Simulation summary

Compound  Case  Method  Ru–F distance (bond broken in the reaction) [Å]  Ru-F Mayer bond order (bond broken by the reaction)  H–N distance (bond broken in the reaction) [Å]  H-N Mayer bond order (bond broken by the reaction)  Separation of the ruthenium and nitrogen atoms between which the reaction forms a bond [Å]  Mayer bond order of the Ru–N bond formed in the reaction
pre-reaction adduct of RuOF4 and (CH3)2NNH2 on the gas-phase protolysis path yielding RuO(CH3N(CH3)NH)F3 + HF  S = 0  ωB97X-D3(BJ)  1.88  0.73  1.02  0.97  2.18  0.61